{"compound": "Sr₂ZrSnO₆", "space_group": "C2/m", "method": "SOGGA11", "remark": "doubtful", "hole effective mass (harmonic mean over directions) [m_0]": 2.144}
{"compound": "yttrium oxybromide (YOBr)", "space_group": "R3̄m", "method": "LDA", "hole effective mass (harmonic mean over directions) [m_0]": 2.168}
{"compound": "Cd5S2Se2Te", "space_group": "P1", "method": "r²SCAN", "remark": "doubtful: the gap is so narrow that the bands may be inverted", "hole effective mass (harmonic mean over directions) [m_0]": 0.363}
{"compound": "Cs₂InBiBr₆", "space_group": "Fm3̄m", "method": "r²SCAN", "hole effective mass (harmonic mean over directions) [m_0]": 0.079}
{"compound": "CsAlSe₂", "space_group": "C2/c", "method": "GGA-PBEsol", "hole effective mass (harmonic mean over directions) [m_0]": 1.338, "Hill-averaged shear modulus GH [GPa]": 7.45, "modulus of elasticity (Hill average) [GPa]": 19.12, "Voigt-Reuss-Hill Poisson ratio ν_VRH": 0.283, "polycrystalline P-wave velocity [km/s]": 2.490}
{"compound": "Cs₄Ca₂Cl₄IBr₃", "space_group": "Amm2", "system": "[010] axis strained uniaxially by +1%", "method": "r²SCAN", "remark": "doubtful", "hole effective mass (harmonic mean over directions) [m_0]": 1.827}
{"compound": "orthorhombic iodine", "method": "MGGAC", "hole effective mass (harmonic mean over directions) [m_0]": 0.346}
{"compound": "B₅PAs₃Sb", "space_group": "R3m", "system": "+1% biaxial strain parallel to (0001)", "method": "GGA-PBEsol", "hole effective mass (harmonic mean over directions) [m_0]": 0.284, "strain energy [meV/atom]": 2.925, "avg. in-plane stress (+ = tension) [GPa]": 3.337}
{"compound": "rocksalt table salt", "system": "+1.5% biaxial strain parallel to (110)", "method": "LDA", "hole effective mass (harmonic mean over directions) [m_0]": 1.259, "strain energy [meV/atom]": 1.729, "avg. in-plane stress (+ = tension) [GPa]": 0.870}
{"compound": "CsZnP", "space_group": "P6̄m2", "system": "[11̄00] axis strained uniaxially by -0.8%", "method": "PBEsol+D3(BJ)", "hole effective mass (harmonic mean over directions) [m_0]": 0.269, "strain energy [meV/atom]": 0.515, "applied uniaxial stress (σ > 0 for tension) [GPa]": -0.774}
{"compound": "LiBSe₂", "space_group": "I4̄2d", "system": "[001] axis strained uniaxially by -0.5%", "method": "r²SCAN", "hole effective mass (harmonic mean over directions) [m_0]": 0.390, "median of the energy distribution of optical transitions [eV]": 6.383, "strain energy [meV/atom]": 0.070, "applied uniaxial stress (σ > 0 for tension) [GPa]": -0.208}
{"compound": "CaCdOS", "space_group": "P6₃mc", "system": "[0001] axis strained uniaxially by +1.5%", "method": "TASK", "hole effective mass (harmonic mean over directions) [m_0]": 0.650}
{"compound": "C₆H₁₄N₄O₆", "space_group": "P2₁/c", "system": "+3% biaxial strain parallel to (100)", "method": "LDA", "remark": "doubtful", "hole effective mass (harmonic mean over directions) [m_0]": 5.865}
{"compound": "Mg2YSbO6", "space_group": "R3", "system": "+1.2% shear strain between [0001] and [1-100]", "method": "TASK", "remark": "doubtful", "hole effective mass (harmonic mean over directions) [m_0]": 4.358}
{"compound": "ZnSiPBi", "space_group": "Cc", "method": "PBEsol+D3(BJ)", "hole effective mass (harmonic mean over directions) [m_0]": 0.141}
{"compound": "C₆H₄ClNO", "space_group": "P2₁", "system": "+1% biaxial strain parallel to (100)", "method": "rev-vdW-DF2", "remark": "doubtful", "hole effective mass (harmonic mean over directions) [m_0]": 3.182}
{"compound": "Cs₄TaSb₃N₈", "space_group": "P4̄", "method": "GGA-PBEsol", "hole effective mass (harmonic mean over directions) [m_0]": 1.152}
{"compound": "β-TeO2", "space_group": "Pbca", "system": "at 8 GPa", "method": "vdW-DF2", "hole effective mass (harmonic mean over directions) [m_0]": 0.816}
{"compound": "Hg3STe2", "space_group": "P1", "method": "GGA-PBEsol", "hole effective mass (harmonic mean over directions) [m_0]": 0.758}
{"compound": "MgMnMo₂O₈", "space_group": "P2", "system": "+0.5% biaxial strain parallel to (010)", "method": "r²SCAN", "hole effective mass (harmonic mean over directions) [m_0]": 1.437, "maximum local spin moment [μB]": 4.366, "strain energy [meV/atom]": 0.379, "avg. in-plane stress (+ = tension) [GPa]": 1.284}
{"compound": "KBa₂O₆Br", "space_group": "R3̄", "method": "GAM", "remark": "doubtful", "hole effective mass (harmonic mean over directions) [m_0]": 4.455}
{"compound": "CaLa₂Nb₂O₉", "space_group": "I4/mmm", "method": "r²SCAN", "remark": "doubtful", "hole effective mass (harmonic mean over directions) [m_0]": 2.588}
{"compound": "KVCl6", "space_group": "F-43m", "method": "r²SCAN", "remark": "doubtful", "hole effective mass (harmonic mean over directions) [m_0]": 1.607}
{"compound": "Li₂PtCl₆", "space_group": "Fm3̄m", "method": "GGA-PBEsol", "hole effective mass (harmonic mean over directions) [m_0]": 1.964}